Hf5Te4 (I4/m), +1% biaxial strain in the (001) plane by SCAN -> density of states within about 0.2 eV of the Fermi level 0.514 states/eV per atom
TiRhPtCu (Pmmm) by DFT-HSE06 -> density of states within about 0.2 eV of the Fermi level 0.146 states/eV per atom, shear modulus (Hill average) 104.6 GPa, Young's modulus (Hill average) 271.6 GPa, Poisson's ratio (Hill average) 0.298, longitudinal speed of sound in a polycrystal 5.423 km/s, transverse speed of sound in a polycrystal 2.908 km/s